compound, system, functional, result
protonolysis reaction SiH2I2(g) + HN(CH3)2(g) → SiH2IN(CH3)2(g) + HI(g), -, ωB97X-D3(BJ), length of the reacting Si–I bond in the first reactant 2.41 Å; Mayer bond index for the Si-I bond that reacts in the first reactant 1.18; Hirshfeld charge of Si in the first reactant 0.24 e; r(H-N) for the reacting bond of reactant 2 1.01 Å; Mayer bond order in reactant 2 of the H–N bond involved in the reaction 0.98
TS for the homogeneous vapor-phase exchange of ligands that converts SiH2I2 and Al(C2H5)3 into SiH2ICH2CH3 and Al(C2H5)2I, along the singlet reaction coordinate, ωB97X-D3(BJ), breaking Si–I bond length 2.64 Å; Mayer bond index of the breaking Si···I bond 0.72; breaking Al–C bond length 2.15 Å; Mayer bond index of the breaking Al···C bond 0.49; r(Si–C) for the bond being formed 2.15 Å; Mayer's bond order for the nascent silicon-carbon bond 0.61